Simulation summary

V_O with added S near the a-Al₂O₃/a-InGaZnO₄ interface (5.1 Å from interface 1 on the amorphous Al₂O₃ side) was studied in TASK (remark: one site in one model; shallow levels aren't counted; includes a wider rearrangement of the stack), where its stable charge with the Fermi level at the VBM of amorphous InGaZnO4 equals 4 e and its stable charge with the Fermi level at the CBM of amorphous InGaZnO4 equals 0.00 e. V_O near the a-SiO₂/a-InGaZnO₄ interface, model 2 (1.8 Å from interface 2 on the amorphous SiO₂ side) was studied in TASK (remark: one site in one model; shallow levels aren't counted), where its stable charge with the Fermi level at the VBM of amorphous InGaZnO4 equals 2 e and its stable charge with the Fermi level at the CBM of amorphous InGaZnO4 equals 0.00 e.